HSE06 run on interstitial H near the GeO2/Ge(110) interface, 1.3 Å into the amorphous GeO2 from interface 2, bonded to 1 O at charge +1, bonded to 1 O at charge -1 (remark: one site in one model; one charge is only metastable; its rebonding leaves an atom further out short of a bond; the H stays a proton, with its electrons on the stack's own atoms; this method missed its lab check; includes rebonding) finished: ε_vert(0→+1) − EV(Ge) = -0.09 eV, E_relax after vertical transition (0 → +1) = 1.02 eV, ΔQ (+1/0) = 14.1 amu^½ Å